Computed values

1. short-circuited RhAl(001)/Zn0.67Mg0.33O(0001)/RhAl(001) capacitor with a wurtzite film and Al-terminated electrodes, film of 8 cation planes, ordered alloy, rarer cation arranged in zigzag chains, RhAl in the CsCl structure strained in-plane to the film, one polarization domain: r2SCAN+rVV10 (remark: not checked against measurements; the electrode is strained by up to 5.8%; an interface reacted; a band edge is near the Fermi level in r2SCAN+rVV10, so carriers may spill into the film) internal electric field along the film normal (positive along the polarization) 3.3 MV/cm
2. TiN/o-Hf0.5Zr0.5O2/TiN stack in short circuit ((001)-oriented Pca2_1 film, Ti-terminated (111) electrodes), 8 cation planes thick, ordered alloy, rock-salt TiN strained to fit the film, abrupt single-domain model, polarization counted from cubic fluorite, with V in place of all the outermost cations and 1/2 O added for each outermost cation at its top interface, polarized toward the top interface: r2SCAN+rVV10 (remark: not checked against measurements; sensitive to spin) internal electric field along the film normal (positive along the polarization) 4.9 MV/cm
3. short-circuited stack of SrO-terminated SrRuO3(001) bottom electrode, tetragonal P4mm PbTiO3 (001) film and Al(001) top electrode, thickness 17 cation planes, TiO2 ending, SrRuO3 (cubic perovskite) and Al (fcc) strained to fit the film, abrupt monodomain, downward polarization reached by spontaneous reversal of an initially upward one: LDA on r2SCAN+rVV10 geometries (remark: not checked against measurements; an electrode reconstructed; carriers spilled into the film in r2SCAN+rVV10, so barriers and fields reflect a pinned band edge, not the interface) internal electric field along the film normal (positive along the polarization) 0.0 MV/cm
4. wurtzite Al0.86B0.14N(0001) sandwiched between short-circuited N-terminated MoN(0001) electrodes, 8 cation monolayers, alloy ordered with zigzag chains of the minor cation, misfit taken up by straining the NiAs-type MoN, atomically abrupt interfaces, no domain walls: TASK on r2SCAN+rVV10 geometries (remark: not checked against measurements; the electrode is strained by up to 6.4%; an electrode reconstructed; sensitive to spin) internal electric field along the film normal (positive along the polarization) -9.3 MV/cm
5. shorted metal-ferroelectric-metal structure of Pca2_1 Hf0.5Zr0.5O2(001) with W(110) as top and bottom electrodes, film: ordered alloy of 8 cation planes, electrodes: bcc W strained to the film, interfaces: abrupt, single domain, P reference: cubic fluorite, added O at top interface: 1/2 per outermost cation, P direction: toward top interface: TASK on r2SCAN+rVV10 geometries (remark: not checked against measurements) internal electric field along the film normal (positive along the polarization) -0.2 MV/cm
6. short-circuited Mo(110)/wurtzite Al0.67Sc0.33N(0001)/Mo(110) capacitor, 8 cation planes thick, ordered alloy with zigzag chains of the rarer cation, at +1% biaxial strain, bcc Mo strained to fit the film, abrupt single-domain model: LDA on r2SCAN+rVV10 geometries (remark: not checked against measurements) internal electric field along the film normal (positive along the polarization) 1.6 MV/cm
7. ZrO2(001) thin-film capacitor (monoclinic P21/c phase, Ir(110) electrodes, short-circuited), film of 8 cation layers held to the polar phase's cell, 2-fold axis a along the polar phase's long axis, face-centred cubic Ir in-plane strained to the film, abrupt, single domain: r2SCAN+rVV10 (remark: not checked against measurements) out-of-plane electric field strength in the film 0.0 MV/cm
8. IrO2/o-Hf0.5Zr0.5O2/IrO2 stack in short circuit ((001)-oriented Pca2_1 film, O-terminated (100) electrodes), 8 cation planes thick, ordered alloy, rutile IrO2 strained to fit the film, abrupt single-domain model, polarization counted from cubic fluorite, with 1/2 O removed for each outermost cation at its top interface, polarized away from the top interface: LDA on r2SCAN+rVV10 geometries (remark: not checked against measurements) internal electric field along the film normal (positive along the polarization) -5.2 MV/cm
9. a shorted capacitor of wurtzite Al0.67Sc0.33N (0001) on Pt(111) and under Au(111), 8 cation planes thick, ordered alloy with zigzag chains of the rarer cation, fcc Pt and fcc Au strained to fit the film, abrupt single-domain model, polarized toward the top interface: TASK on r2SCAN+rVV10 geometries (remark: not checked against measurements) internal electric field along the film normal (positive along the polarization) -2.3 MV/cm
10. metal-ferroelectric-metal stack of (111)-oriented Pca2_1 Hf0.5Zr0.5O2 and Pt(111) electrodes at zero bias, 6 cation planes thick, ordered alloy, fcc Pt strained to fit the film, abrupt single-domain model, polarization counted from cubic fluorite, with Si in place of all the outermost cations at its top interface, polarized away from the top interface: TASK on r2SCAN+rVV10 geometries (remark: not checked against measurements; an electrode reconstructed; rough, as the potential in the film isn't linear; the film became distorted at an interface) internal electric field along the film normal (positive along the polarization) -7.9 MV/cm
11. short-circuited TaN(111)/Al0.86Sc0.14N(0001)/TaN(111) capacitor with a wurtzite film and Ta-terminated electrodes, 8-cation-layer film, minority cations ordered in zigzag chains, NaCl-type TaN electrodes strained to the film's lattice, monodomain, sharp interfaces: PBEsol on r2SCAN+rVV10 geometries (remark: not checked against measurements; an electrode reconstructed) internal electric field along the film normal (positive along the polarization) 1.0 MV/cm
12. shorted metal-ferroelectric-metal structure of Pca2_1 Hf0.5Zr0.5O2(001) with Mo(110) as top and bottom electrodes, 8 cation planes thick, ordered alloy, bcc Mo strained to fit the film, abrupt single-domain model, polarization counted from cubic fluorite, with Hf in place of all the outermost cations at its top interface, polarized away from the top interface: TASK on r2SCAN+rVV10 geometries (remark: not checked against measurements) internal electric field along the film normal (positive along the polarization) 0.4 MV/cm
13. shorted capacitor of monoclinic (P21/c) Hf0.5Zr0.5O2 (001) between Ni(001) electrodes, 8 cation planes thick, ordered alloy, clamped to the polar phase's lattice, twofold axis a along the polar phase's long axis, fcc Ni strained to fit the film, abrupt single-domain model: r2SCAN+rVV10 (remark: not checked against measurements) out-of-plane electric field strength in the film 0.0 MV/cm
14. metal-ferroelectric-metal stack of (001)-oriented Pca2_1 Hf0.5Zr0.5O2 and Si-terminated CoSi2(001) at zero bias, 8 cation planes thick, ordered alloy, fluorite-type CoSi2 strained to fit the film, abrupt single-domain model, polarization counted from cubic fluorite, with 1/2 H added for each outermost cation at its top interface, polarized toward the top interface: LDA on r2SCAN+rVV10 geometries (remark: not checked against measurements; the electrode is strained by up to 5.1%) internal electric field along the film normal (positive along the polarization) -2.0 MV/cm
15. short-circuited Au(111)/wurtzite Ga0.67Sc0.33N(0001)/Au(111) capacitor, single-domain ordered-alloy slab with 8 cation planes, minority cations forming zigzag chains, fcc gold strained to fit the slab, atomically abrupt interfaces: RPBE on r2SCAN+rVV10 geometries (remark: not checked against measurements) internal electric field along the film normal (positive along the polarization) -2.9 MV/cm
16. short-circuited metal/insulator/metal stack of monoclinic P21/c HfO2(001) with Ta-terminated TaN(111) contacts on both sides, 8 cation planes thick, clamped to the polar phase's lattice, twofold axis a along the polar phase's long axis, rock-salt TaN strained to fit the film, abrupt single-domain model: RPBE on r2SCAN+rVV10 geometries (remark: not checked against measurements) out-of-plane electric field strength in the film 0.0 MV/cm
17. a shorted capacitor of tetragonal (P4mm) PbTiO3 (001) between Ag(001) electrodes, 16 cation planes thick, ending in TiO2 below and PbO above, fcc Ag strained to fit the film, abrupt single-domain model, polarized toward the top interface, reached by spontaneous reversal from the opposite polarity: r2SCAN+rVV10 (remark: not checked against measurements; the electrode is strained by up to 5.0%; sensitive to the k-mesh; a band edge is near the Fermi level in r2SCAN+rVV10, so carriers may spill into the film) internal electric field along the film normal (positive along the polarization) -2.9 MV/cm
18. a shorted capacitor of tetragonal (P4mm) PbTiO3 (001) between Cu(001) electrodes, 17 cation planes thick, ending in TiO2, fcc Cu strained to fit the film, abrupt single-domain model: PBEsol on r2SCAN+rVV10 geometries (remark: not checked against measurements; the electrode is strained by up to 8.7%; carriers spilled into the film in r2SCAN+rVV10, so barriers and fields reflect a pinned band edge, not the interface) internal electric field along the film normal (positive along the polarization) -2.8 MV/cm
19. a shorted capacitor of polar (Pca21) Hf0.5Zr0.5O2 (001) between TaC(110) electrodes, 8 cation planes thick, ordered alloy, rock-salt TaC strained to fit the film, abrupt single-domain model, polarization counted from cubic fluorite: RPBE on r2SCAN+rVV10 geometries (remark: not checked against measurements) internal electric field along the film normal (positive along the polarization) -6.3 MV/cm
20. a shorted capacitor of wurtzite Ga0.67Sc0.33N (0001) between Al-ended RhAl(001) electrodes, 8 cation planes thick, ordered alloy with zigzag chains of the rarer cation, CsCl-type RhAl strained to fit the film, abrupt single-domain model: RPBE on r2SCAN+rVV10 geometries (remark: not checked against measurements) internal electric field along the film normal (positive along the polarization) 6.3 MV/cm
21. a shorted capacitor of tetragonal (P4mm) BaTiO3 (001) between VO2-ended SrVO3(001) electrodes, 17 cation planes thick, ending in BaO, cubic perovskite SrVO3 strained to fit the film, abrupt single-domain model: self-consistent HSE06 on r2SCAN+rVV10 geometries (remark: not checked against measurements; carriers spilled into the film in r2SCAN+rVV10, so barriers and fields reflect a pinned band edge, not the interface; a hybrid is unreliable in the metal) internal electric field along the film normal (positive along the polarization) -2.1 MV/cm
22. TiN/o-HfO2/TiN stack in short circuit ((001)-oriented Pca2_1 film, Ti-terminated (111) electrodes), 8 cation planes thick, rock-salt TiN strained to fit the film, abrupt single-domain model, polarization counted from cubic fluorite, with 1 O removed for each outermost cation at its top interface, polarized away from the top interface: PBEsol on r2SCAN+rVV10 geometries (remark: not checked against measurements) internal electric field along the film normal (positive along the polarization) 0.1 MV/cm
23. TiB2/o-HfO2/TiB2 stack in short circuit ((001)-oriented Pca2_1 film, Ti-terminated (0001) electrodes), monodomain ferroelectric 8 cation layers thick, AlB2-phase TiB2 strained to be commensurate with it, sharp interfaces, zero of polarization at cubic fluorite: TASK on r2SCAN+rVV10 geometries (remark: not checked against measurements) internal electric field along the film normal (positive along the polarization) -3.5 MV/cm
24. shorted wurtzite-Al0.67Sc0.33N (0001) capacitor with Mo(110) as the lower and Al(111) as the upper electrode, 8 cation planes thick, ordered alloy with zigzag chains of the rarer cation, bcc Mo and fcc Al strained to fit the film, abrupt single-domain model, polarized away from the top interface: PBEsol on r2SCAN+rVV10 geometries (remark: not checked against measurements; an electrode reconstructed) internal electric field along the film normal (positive along the polarization) 2.4 MV/cm
25. a shorted capacitor of wurtzite Al0.86Sc0.14N (0001) between Nb-ended NbN(111) electrodes, 8 cation planes thick, ordered alloy with zigzag chains of the rarer cation, rock-salt NbN strained to fit the film, abrupt single-domain model: r2SCAN+rVV10 (remark: not checked against measurements) internal electric field along the film normal (positive along the polarization) 5.9 MV/cm
26. a shorted capacitor of tetragonal (P4mm) PbTiO3 (001) between O-ended IrO2(110) electrodes, 11 cation planes thick, ending in PbO, rutile IrO2 strained to fit the film, single domain: TASK on r2SCAN+rVV10 geometries (remark: not checked against measurements; an electrode reconstructed; an interface reacted) internal electric field along the film normal (positive along the polarization) -2.5 MV/cm
27. shorted metal-ferroelectric-metal structure of Pca2_1 HfO2(111) with Ru(0001) as top and bottom electrodes, 6 cation planes thick, hcp Ru strained to fit the film, abrupt single-domain model, polarization counted from cubic fluorite, with 1 O added for each outermost cation at its top interface, polarized toward the top interface: RPBE on r2SCAN+rVV10 geometries (remark: not checked against measurements) internal electric field along the film normal (positive along the polarization) 5.5 MV/cm
28. short-circuited Pt(111)/wurtzite Al0.67Sc0.33N(0001)/Pt(111) capacitor, thickness 8 cation planes, zigzag-ordered alloy, fcc Pt electrode strained to the film, abrupt single-domain model, top-interface electrode layer adjacent to the film made entirely of Al, polarization oriented away from the top interface: r2SCAN+rVV10 (remark: not checked against measurements; an electrode reconstructed) internal electric field along the film normal (positive along the polarization) 0.2 MV/cm
29. a shorted capacitor of tetragonal (P4mm) PbTiO3 (001) between RuO2-ended SrRuO3(001) electrodes, 17 cation planes thick, ending in PbO, cubic perovskite SrRuO3 strained to fit the film, abrupt single-domain model, with La in place of all the outermost cations at its top interface, polarized away from the top interface, reached by spontaneous reversal from the opposite polarity: PBEsol on r2SCAN+rVV10 geometries (remark: not checked against measurements; sensitive to spin; carriers spilled into the film in r2SCAN+rVV10, so barriers and fields reflect a pinned band edge, not the interface) internal electric field along the film normal (positive along the polarization) -2.0 MV/cm
30. a shorted capacitor of wurtzite Zn0.67Mg0.33O (0001) between Si-ended NiSi2(111) electrodes, 8 cation planes thick, ordered alloy with zigzag chains of the rarer cation, fluorite-type NiSi2 strained to fit the film, abrupt single-domain model: LDA on r2SCAN+rVV10 geometries (remark: not checked against measurements; carriers spilled into the film in r2SCAN+rVV10, so barriers and fields reflect a pinned band edge, not the interface) internal electric field along the film normal (positive along the polarization) -0.1 MV/cm
31. a shorted capacitor of wurtzite Al0.67Sc0.33N (0001) between Ti-ended TiN(111) electrodes, 8 cation planes thick, ordered alloy with zigzag chains of the rarer cation, rock-salt TiN strained to fit the film, single domain, with In in place of all the outermost cations at its top interface, polarized away from the top interface: r2SCAN+rVV10 (remark: not checked against measurements; the electrode is strained by up to 5.6%; an interface reacted) internal electric field along the film normal (positive along the polarization) -1.6 MV/cm
32. metal-ferroelectric-metal stack of (111)-oriented Pca2_1 Hf0.5Zr0.5O2 and Rh(111) electrodes at zero bias, 6 cation planes thick, ordered alloy, fcc Rh strained to fit the film, abrupt single-domain model, polarization counted from cubic fluorite, with 1/2 O removed and 1/2 N added for each outermost cation at its top interface, polarized toward the top interface: r2SCAN+rVV10 (remark: not checked against measurements) internal electric field along the film normal (positive along the polarization) -1.9 MV/cm